Fe₃Pt₂Ni in C2/m, (100) slab, 6.4 Å film by LDA+SOC (remark: doubtful: it includes the strain energy of another functional's geometry) -> surface energy 1.90 J m-2
RbCuO in I4/mmm, Zn substitutional on Cu, 1 in 12 by HSE (remark: doubtful: a missing or small moment may come from starting with too little spin, or none) -> computed occupied-unoccupied gap 0.000 eV
TiMnRhGe in F-43m by HSE -> computed minimum vertical band gap 1.530 eV, directionally averaged hole effective mass (harmonic mean) 0.358 m_0
KAs4O6Br in P6/mmm, neutral As vacancy, 36-atom cell, from the pure elements by GAM (remark: doubtful: it includes the strain energy of another functional's geometry) -> energy of formation 5.67 eV
Nb₂W₅ in R3̄m, (101̄1) slab, 7.6 Å film by HSE -> mean density of states in a window of roughly ±0.2 eV centred on E_F 0.595 states/eV per atom
SnSi₅C₂Ge₄ in P3m1, neutral missing C atom (4-fold site), 36-atom cell, from the pure elements by PET-OMAD-S (machine-learned potential) -> energy of formation 0.28 eV
MoSCl₃ in P1̄, As substitutional on S, 1 in 8 by r2SCAN+rVV10 -> net spin magnetic moment per cell 7 μB, maximum spin magnetic moment on a single atom 0.767 μB
FeCoPt₆ in Fm3̄m by GGA-PBEsol -> formation energy from the elements -0.11 eV atom⁻¹
La₂PbSnO₆ in R3, N substitutional on O (3-fold site), 1 in 24 by r²SCAN -> net spin magnetic moment per cell 1 μB, maximum spin magnetic moment on a single atom 0.335 μB
WMoGe₄ in Cmmm, (010) slab, 4.1 Å film by r2SCAN+SOC -> surface energy 1.53 J m-2
RbKZnGe in Amm2 by GW (G0W0 from r2SCAN) -> computed band-gap energy 1.04 eV
InAl₆P₄As₃ in R3m, neutral In on the Al site (site 3 of 6), 42-atom cell, from the pure elements by r2SCAN+rVV10 -> energy of formation 0.61 eV
Fe₃Co₃Ga₂ in Pmmm by DFT-LDA -> mean density of states in a window of roughly ±0.4 eV centred on E_F 0.903 states/eV per atom, spin polarization near the Fermi level -23.19 %, maximum spin magnetic moment on a single atom 2.608 μB
BaCaSr2Cd4 in Pm by GGA-PBEsol -> computed band-gap energy 0.00 eV
Y₃Sb₂Se in P3̄m1 by GGA-PBEsol -> computed band-gap energy 0.00 eV
K₂Li₂ThS₄ in C2/m, Ca substitutional on K, 1 in 8 by DD-RSH-CAM (remark: doubtful: the k-mesh, or the interpolation on it, may be too coarse) -> computed largest energy gap near the Fermi level 3.068 eV, net spin magnetic moment per cell 0.500 μB, maximum spin magnetic moment on a single atom 0.040 μB
Au₅Ag₄Zn₄ in P1̄, neutral missing Au atom (next to 8 Au and 4 Zn), 26-atom cell, from the pure elements by DFT-LDA (remark: doubtful: it includes the strain energy of another functional's geometry) -> energy of formation 1.50 eV
PdGa3, (100) film, about 8 Å thick, with Cd for the outermost Ga by SCAN+rVV10 -> mean density of states in a window of roughly ±0.2 eV centred on E_F 0.350 states/eV per atom
TaNbCrFe in P4mm, (110) slab, 4.3 Å film by HSE (remark: doubtful: it includes the strain energy of another functional's geometry) -> surface energy 2.25 J m-2
Ta₇MoSi₄ in C2, middle pair by MS0 (remark: doubtful: it includes the strain energy of another functional's geometry) -> pairwise interaction energy ΔE_int (positive = repulsive) -0.054 eV
Sr₄Fe₄O₁₁ in Cmmm, S substitutional on O (site 1 of 3), 1 in 22 by SCAN+rVV10 (remark: not the ground state; doubtful: it includes the strain energy of another functional's geometry) -> ΔE_sub 3.44 eV
OsSbTe in P21/c, (100) surface, 12.1 Å film by HSE03 -> electron affinity (EA) 4.53 eV
Rh₂NiGa₃ in P4/mmm, neutral missing Ni atom, 24-atom cell, from the pure elements by MACE-MPA-0 (machine-learned potential) -> energy of formation 0.52 eV
Mg2Cd3S3Se2 in Imm2 by AM05 -> computed minimum vertical band gap 1.496 eV
Ti₃CAs in Cmcm by GGA-PBEsol -> computed band-gap energy 0.00 eV
In₄HgTe₃ in P2/c, neutral missing In atom (next to 1 Hg and 5 Te), 32-atom cell by GAM -> mean density of states in a window of roughly ±0.4 eV centred on E_F 0.381 states/eV per atom
TiSiO4 in I41md by r²SCAN -> bulk modulus 262 GPa
V₂FeGa in Ama2 by BEEF-vdW (remark: doubtful: it includes the strain energy of another functional's geometry) -> formation energy from the elements -0.19 eV atom⁻¹
In₂Ga₂AlAs₅ in I4̄m2, (100) slab, 6.2 Å film by GGA-PBEsol -> ionization potential (IP) 4.92 eV
InGaSb₂ in C222, Zn substitutional on In (site 2 of 2), 1 in 9 by r²SCAN -> lattice constant a 3.175 Å, lattice parameter b 23.91 Å, cell length c 7.994 Å, avg. dopant–NN distance (6 neighbors) 2.910 Å, per-atom volume change ΔV/V_0 -1.205 %
ScGa₂AlN₄ in Pm, Hf substitutional on Sc, 1 in 4 by GGA-PBEsol -> lattice constant a 5.209 Å, lattice parameter b 3.253 Å, cell length c 5.641 Å, avg. dopant–NN distance (4 neighbors) 2.045 Å, per-atom volume change ΔV/V_0 1.058 %
WSTe in F4̄3m, Cl substitutional on S, 1 in 16 by r2SCAN+D3(BJ)-ATM (remark: doubtful: the cells may differ in a second way, such as a distortion that only some of them made, so their differences needn't come from the stated change) -> mean density of states in a window of roughly ±0.4 eV centred on E_F 0.610 states/eV per atom